Ta_4 cluster on 1L-WS2 (no reaction with the surface) was studied in r2SCAN+rVV10 (remark: this method missed its lab check; rests on an intact structure that is metastable against reacting with the surface; the program warned about an electronic state), where its energy of the heaped or upright form less the flat-lying form equals -1.61 eV. Within GGA-PBEsol, a 5-atom W cluster on Cu(111) (unreacted with the surface) (remark: the same calculation in r2SCAN+rVV10 missed its lab check) is found to have an energy of the heaped or upright form less the flat-lying form of -0.48 eV. Sn_5 cluster on 1L-MoS2 (no reaction with the surface) was studied in GGA-PBEsol (remark: the same calculation in r2SCAN+rVV10 missed its lab check), where its energy of the heaped or upright form less the flat-lying form equals -0.68 eV. a 4-atom W nanocluster on the CH3-capped Si(111) surface, one CH3 per top Si atom (no reaction with the surface) was studied in HSE06+D3(BJ)//r2SCAN+rVV10 (remark: the same calculation in r2SCAN+rVV10 missed its lab check; rests on an intact structure that is metastable against reacting with the surface), where its energy of the heaped or upright form less the flat-lying form equals -0.19 eV. Sn_3 cluster on TiN(111) with NH at 100% of the next-layer N sites (no reaction with the surface) was studied in r2SCAN+rVV10 (remark: this method missed its lab check; an idealized termination), where its energy of the heaped or upright form less the flat-lying form equals 0.17 eV. the Bi_2 cluster on Ru(0001) with a 1/4 ML (2×2) O overlayer in hcp hollow sites (no reaction with the surface) was studied in GGA-PBEsol (remark: the same calculation in r2SCAN+rVV10 missed its lab check), where its energy of the heaped or upright form less the flat-lying form equals 3.21 eV. Au_3 cluster on α-cristobalite SiO2(101) with 4.9 single silanols per nm² (no reaction with the surface) was studied in r2SCAN+rVV10 (remark: this method missed its lab check; the flat form isn't level), where its energy of the heaped or upright form less the flat-lying form equals -0.05 eV. Within GGA-PBEsol, cluster of 5 In atoms on Ta(110) (no reaction with the surface) (remark: the same calculation in r2SCAN+rVV10 missed its lab check) is found to have an energy of the heaped or upright form less the flat-lying form of 0.69 eV. Within r2SCAN+rVV10, Pt_4 cluster on an h-BN monolayer (no reaction with the surface) (remark: this method missed its lab check; a much lower form may have been missed; the flat form may be barely stable, or a saddle) is found to have an energy of the heaped or upright form less the flat-lying form of -2.23 eV. a 5-atom Au cluster on the hydroxylated α-Al2O3(0001) surface (bridging OH density 15.3 nm⁻²) (no reaction with the surface) was studied in r2SCAN+rVV10 (remark: this method missed its lab check; a larger cell may hold a lower, longer shape; the flat form isn't level), where its energy of the heaped or upright form less the flat-lying form equals -0.47 eV. Within r2SCAN+rVV10, a 6-atom Co cluster on bare monoclinic HfO2(-111) (unreacted with the surface) (remark: this method missed its lab check; the flat form isn't level) is found to have an energy of the heaped or upright form less the flat-lying form of -0.01 eV. Rh_3/RuAl(110) (clean surface) (no reaction with the surface) was studied in GGA-PBEsol (remark: the same calculation in r2SCAN+rVV10 missed its lab check; the heaped form may be barely stable, or a saddle), where its energy of the heaped or upright form less the flat-lying form equals 2.48 eV.